1. Li2MgC2O6 in R-3m: r²SCAN V/N 10.0 Å³ per atom
2. K2YScTe4 in P2/m: PBEsol V/N 32.9 Å³ per atom